{"compound": "CaSc2CO2", "space_group": "I4/mmm", "method": "DFT-r2SCAN", "theoretical min. direct gap [eV]": 0.962}